Calculated properties

ordered Ga0.5Al0.5As in Pmm2, No. 25; DFT (LDA); volume per atom: 22.4 Å³ per atom
ScInN2 in P4/nmm; PET-OMAD-S (machine-learned potential); second-order elastic constant C44: 120.0 GPa; Voigt-Reuss-Hill Poisson ratio ν_VRH: 0.245; polycrystalline longitudinal sound velocity: 7.122 km s⁻¹; shear sound speed (polycrystalline): 4.138 km s⁻¹; Debye characteristic temperature from elastic data: 599.3 K
La3O4Br in P4/mmm, No. 123; DFT-r2SCAN (remark: doubtful); hole effective mass mh* harmonically averaged over directions: 1.912 m0
In3PtLa in I4mm, No. 107, -1% biaxial strain in the (001) plane; DFT-PBEsol; calculated band gap: 0.00 eV
AlNb in Cmmm, No. 65; DFT (LDA); electronic DOS in a window of about ±0.2 eV centered on the Fermi energy: 0.456 states/eV per atom; ⟨vF⟩: 5.591 10⁵ m/s
Zn3BeTe2S2 in C2, No. 5; DFT-r2SCAN; hole effective mass mh* harmonically averaged over directions: 0.380 m0; highest Γ-point phonon frequency of the simulation cell: 502.3 cm-1; excess enthalpy over a mechanical mixture of I-42m BeZn3Te4 and I-42m BeZn3S4: 44.70 meV/atom
LuBa2AsO6 in Fm-3m, No. 225; DFT-HSE06; calculated band gap: 4.98 eV
AlZnAsSe in R3m, No. 160; DFT-PBEsol; frequency of the lowest Γ-point optical mode (negative values denote imaginary frequencies): 60.21 cm-1; average high-frequency dielectric constant: 8.469; zero-frequency electronic refractive index (directional average): 2.910
SnTaS2Se2 in P3m1, No. 156; r²SCAN+rVV10; electronic DOS in a window of about ±0.2 eV centered on the Fermi energy: 0.488 states/eV per atom
Au3Si in Pm-3m, No. 221; r²SCAN+rVV10; electronic DOS in a window of about ±0.2 eV centered on the Fermi energy: 0.342 states/eV per atom; ⟨vF⟩: 8.729 10⁵ m/s; Drude plasma energy ħω_p averaged over directions: 6.810 eV; direction-averaged ρλ: 10.20 10⁻¹⁶ Ω m²
Sr2AlTaO6 in C2/m; DFT-HSE06; calculated band gap: 5.19 eV
In4PAsSb2 in P-4m2, No. 115; DFT (LDA); volume per atom: 29.9 Å³ per atom
Al5ScN6 in P31m, No. 157; DFT-r2SCAN; Hill shear modulus: 107.7 GPa; Hill-averaged Young's modulus: 273.5 GPa; second-order elastic constant C11: 356.9 GPa; second-order elastic constant C12: 147.4 GPa; second-order elastic constant C13: 120.5 GPa
MgCa3C4N8 in R-3m, No. 166; DFT-PBEsol; volume per atom: 13.4 Å³ per atom
ordered PbS0.8Se0.2 in R-3m, No. 166; DFT-r2SCAN; frequency of the lowest Γ-point optical mode (negative values denote imaginary frequencies): 27.36 cm-1
Ga2Pt3Mn in P-3m1, No. 164; DFT-HSE06 (remark: not the ground state); E_f: -0.78 eV atom⁻¹